DFT results

| formula | space group | functional | result |
|---|---|---|---|
| AlGaCu2Y | Imm2, orthorhombic | r2SCAN | Im ε_inter at ħω = 0.5 eV 48; Im ε_inter at ħω = 0.75 eV 39; Im ε_inter at ħω = 1 eV 30; Im ε_inter at ħω = 1.25 eV 22; Im ε_inter at ħω = 1.5 eV 16; Im ε_inter at ħω = 2 eV 7.7 |
| Zr2CuAs | P21/m | r2SCAN | Im ε_inter at ħω = 3 eV 14; Im ε_inter at ħω = 5 eV 10 |
| Zn4Au2Y | Cmmm, orthorhombic | r2SCAN | Im ε_inter at ħω = 0.5 eV 85; Im ε_inter at ħω = 0.75 eV 48; Im ε_inter at ħω = 1 eV 29; Im ε_inter at ħω = 1.25 eV 21; Im ε_inter at ħω = 1.5 eV 17; Im ε_inter at ħω = 2 eV 16 |
| TiSiS | P4/nmm, tetragonal | r2SCAN | Im ε_inter at ħω = 3 eV 18; Im ε_inter at ħω = 5 eV 11 |
| ZnLa3N | Pm-3m, cubic | r²SCAN+rVV10 | Im ε_inter at ħω = 0.5 eV 45; Im ε_inter at ħω = 0.75 eV 14; Im ε_inter at ħω = 1 eV 12; Im ε_inter at ħω = 1.25 eV 14; Im ε_inter at ħω = 1.5 eV 23; Im ε_inter at ħω = 2 eV 17 |
| TiFe2Sb | Fm-3m, cubic | r2SCAN | Im ε_inter at ħω = 3 eV 22; Im ε_inter at ħω = 5 eV 9.4 |
| Zn7Ni3 | C2/m, monoclinic | r2SCAN | Im ε_inter at ħω = 3 eV 23; Im ε_inter at ħω = 5 eV 9.1 |
| PdAgCs2F6 | Fm-3m, cubic | r2SCAN | Im ε_inter at ħω = 0.5 eV 6.2; Im ε_inter at ħω = 0.75 eV 0.48; Im ε_inter at ħω = 1 eV 0.19; Im ε_inter at ħω = 1.25 eV 1.5; Im ε_inter at ħω = 1.5 eV 1.5; Im ε_inter at ħω = 2 eV 0.40 |